First-principles data

MgGeTi₂O₆ (R3) was studied in rev-vdW-DF2, where its volume per atom equals 11.1 Å³ per atom.

Within PBE+D3(BJ), Hf₂TiSnS₈ (hafnium titanium tin sulfide) (Pm) is found to have a volume per atom of 21.1 Å³ per atom.